crystal; method; remark; ΔZPE (transition state minus adsorbed state) for passage through the sheet [eV]
one Br atom on free-standing graphene bearing a 21.8° tilt boundary built from pentagons and heptagons; r2SCAN+rVV10; "bonds of the sheet break open; a lower site may be missing; the atom probably desorbs more easily than it passes"; 0.03